Simulation summary

r²SCAN+rVV10 predicts that a surface Mo atom (bonded to 2 O and 10 Mo, and to C of the adsorbate; 1.1 Å below the adsorbate-free surface's top heavy atom) beside reacted AlMe3 (split into C2H6Al (on O) and CH3 (on Mo)) on Mo(110) with half a monolayer of O adsorbed at three-fold hollows in a (2×1) pattern (coverage 0.89 per nm²) (remark: other products may be lower) has a shortest Mo-O bond distance of 2.05 angstrom, a maximum bond distance r_max(Mo–O) of 2.20 angstrom, a shortest Mo-Mo bond distance of 2.61 angstrom, a longest Mo–Mo bond length of 3.20 angstrom and a Mo–C bond length to the adsorbate of 2.43 angstrom.